Simulation summary

Ba3NiO4 [#148] by r²SCANh -> calculated smallest direct band-gap energy Eg,dir 2.97 eV, density 6.03 g/cc, formation energy with respect to competing phases 21 meV atom⁻¹
PtIn [#191] by r²SCAN+rVV10 -> volume per atom 20 Å³/atom
Sc4Al2N [Cmmm] by r²SCAN+rVV10 -> volume per atom 18 Å³/atom
Y2Ir2Cu [#71] by r2SCAN -> density 10.66 g/cc, formation energy with respect to competing phases -9 meV atom⁻¹, cohesion energy 5.99 eV/atom, electronic density of states at the Fermi level N(EF) 0.56 per eV per atom